First-principles data

According to r²SCAN, Ga substituting for C in Na2MgC2O6 in R-3 (1 in 8) has a net spin moment of the cell of 1 μB and a largest spin moment on one atom of 0.152 μB.
At the PBEsol level, a neutral vacant Bi site (VBi) in Ba2BiCuO6 in #139 (40-atom supercell) (remark: doubtful: the moment doesn't fit the electron count, so bands are partly filled on this k-mesh) shows a net spin moment of the cell of 1.597 μB and a largest spin moment on one atom of 0.237 μB.
At the PBEsol level, a neutral Ga-on-P antisite in GaAlPSb in P2/m (32-atom cell) (remark: doubtful) shows a net spin moment of the cell of 0.311 μB and a largest spin moment on one atom of 0.028 μB.
According to r²SCAN, Ta substituting for Se (site 2 of 2) in epsilon-InSe in P-6m2 (1 in 16) (remark: doubtful: the moment doesn't fit the electron count, so bands are partly filled on this k-mesh) has a net spin moment of the cell of 0.683 μB and a largest spin moment on one atom of 0.271 μB.
At the r2SCAN+D3(BJ)-ATM level, Te at the B position (TeB) in AgBC4N4 in #215 (site fraction 1/4) shows a net spin moment of the cell of 1 μB and a largest spin moment on one atom of 0.206 μB.
At the PBEsol+U level, Mn at the Sn position (MnSn) in rutile O2Sn in #136 (site fraction 1/8) shows a net spin moment of the cell of 3 μB and a largest spin moment on one atom of 3.083 μB.
According to rVV10, Ni at the Ta position (NiTa) (site 2 of 2) in 4H(b)-Se2Ta (site fraction 1/12) (remark: doubtful) has a net spin moment of the cell of 1.777 μB.
According to BLYP, vanadium at the Sn position in O4SnSr2 in #138 (site fraction 1/4) has a net spin moment of the cell of 1 μB and a largest spin moment on one atom of 0.897 μB.
According to r2SCAN+rVV10, a neutral Tl vacancy in TlSnCl3 in R-3 (30-atom cell) has a net spin moment of the cell of 1 μB and a largest spin moment on one atom of 0.243 μB.
At the r²SCAN level, Cs at the Ba position (CsBa) in BaCu3O4 in #65 (site fraction 1/4) shows a net spin moment of the cell of 3 μB and a largest spin moment on one atom of 0.527 μB.
At the r2SCAN+D4 level, a neutral vacant As site (VAs) (next to 3 Ga and 1 In) in As2Ga3InN2 in #156 (32-atom supercell) (remark: doubtful) shows a net spin moment of the cell of 0.222 μB and a largest spin moment on one atom of 0.023 μB.
According to HLE17, a neutral Cs vacancy in Cs2K2HgAs2 in R-3m (28-atom cell) (remark: doubtful) has a net spin moment of the cell of 0.996 μB.
According to HSE06, Sr at the K position (SrK) in Ca2IKO6 in #146 (site fraction 1/4) (remark: doubtful) has a net spin moment of the cell of 0.000 μB and a largest spin moment on one atom of 0.000 μB.
According to PBEsol, the neutral H interstitial (H_i) in tavorite-type CoFLiO4S (32-atom supercell) has a net spin moment of the cell of 11 μB and a largest spin moment on one atom of 2.434 μB.
According to rev-vdW-DF2, a neutral Mo-on-Te antisite defect (MoTe) in Mo2Se3Te in #160 (24-atom supercell) has a net spin moment of the cell of 2.001 μB and a largest spin moment on one atom of 1.259 μB.
At the vdW-DF-C09 level, a neutral vacant H site (VH) in H2S2Sr in #164 (45-atom supercell) shows a net spin moment of the cell of 1 μB.
According to LDA, a neutral vacant Li site (VLi) (site 2 of 3) in F3Li3MoO3 in #146 (40-atom supercell) has a net spin moment of the cell of 1 μB and a largest spin moment on one atom of 0.170 μB.
According to mBJ, Ni at the N position (NiN) in N2Pt in #205 (site fraction 1/16) has a net spin moment of the cell of 1 μB and a largest spin moment on one atom of 0.843 μB.
According to PBEsol, Bi at the Sn position (BiSn) in Al2O8SnW in #8 (site fraction 1/4) has a net spin moment of the cell of 1 μB and a largest spin moment on one atom of 0.179 μB.
At the rVV10 level, Hf at the Y position (HfY) (next to 1 Cl) in ClI2Y2 in #12 (site fraction 1/12) shows a net spin moment of the cell of 1 μB and a largest spin moment on one atom of 0.296 μB.
At the MS1 level, B substituting for Si (site 4 of 5) in Ti3Si5C8 in Pm (1 in 10) shows a net spin moment of the cell of 0.999 μB and a largest spin moment on one atom of 0.316 μB.
According to LDA, a neutral vacant Mg site (VMg) (next to 10 Mg and 2 Mn) in GaMg14Mn in #187 (48-atom supercell) (remark: doubtful) has a net spin moment of the cell of 10.79 μB.
According to AM05, Ir at the Ta position (IrTa) in Ba2LaO6Ta in #148 (site fraction 1/4) has a net spin moment of the cell of 1.998 μB and a largest spin moment on one atom of 1.117 μB.
At the LDA level, Cd substituting for Ga in GaS2 in P-1 (1 in 12) shows a net spin moment of the cell of 0.998 μB and a largest spin moment on one atom of 0.295 μB.
According to r²SCAN, As substituting for Se in SrLaAgSSe2 in Cmcm (1 in 12) (remark: doubtful) has a net spin moment of the cell of 0.333 μB and a largest spin moment on one atom of 0.123 μB.
According to HSE06+D3(BJ), a neutral S-on-Pt antisite defect (S_Pt) (site 2 of 3) in Pt3SSe7V in #6 (24-atom supercell) has a net spin moment of the cell of 2.983 μB and a largest spin moment on one atom of 1.678 μB.
At the rMS-RPBEl level, Re at the Pb position (RePb) in orthorhombic OPb (site fraction 1/16) shows a net spin moment of the cell of 0.948 μB and a largest spin moment on one atom of 0.138 μB.
According to AM05, Ru at the Si position (RuSi) in N2Si in #205 (Ru doping level: 6.25%) has a net spin moment of the cell of 1.979 μB and a largest spin moment on one atom of 1.319 μB.
According to HSE06, Ti at the Mn position (TiMn) (5-fold site) in Mn3N2 in #123 (site fraction 1/24) has a net spin moment of the cell of 3.692 μB and a largest spin moment on one atom of 3.914 μB.
At the PBEsol level, Al substituting for Hg (site 1 of 2) in Hg3ZrSe2Br6 in P21/c (16.7% Al) shows a net spin moment of the cell of 1 μB and a largest spin moment on one atom of 0.397 μB.
According to LDA, a neutral Zn vacancy in Mg3ZnO4 in P-43m (32-atom cell) has a net spin moment of the cell of 2 μB and a largest spin moment on one atom of 0.374 μB.
According to r²SCAN, a neutral Ga vacancy in InGaAl4Sb6 in Pm (48-atom cell) (remark: doubtful) has a net spin moment of the cell of 0.251 μB and a largest spin moment on one atom of 0.051 μB.